First-principles data

crystal, symmetry, system, method, total magnetic moment per atom [Bohr magnetons per atom]
Pd6FeMn, Fm-3m, "+3% equibiaxial strain in (001), other strain components zero", r²SCAN, 1.17
FeCdMg2O4, P4/mmm, -, GGA-PBEsol, 0.39
MnGeO2, P4mm, -, LDA, 0.93
VBaS3, P6_3/mmc, -, GGA-PBE, 0.15
CuCo, C2/m, +1.6% axial strain in the [100] direction, GGA-PBE, 0.80
V2CuMg2O8, P2_1/c, -, r²SCAN, 0.08
MoWV2Se8, P-6m2, same cell size and shape as V2WMoS8, GGA-PBE, 0.11
Ni2CsSe2, I4/mmm, -, LAK, 0.59